Computed values

Calculations on trigonal Na₂SO₃ (P3̄, No. 147) with hybrid DFT (HSE06) yield a calculated band gap of 6.46 eV.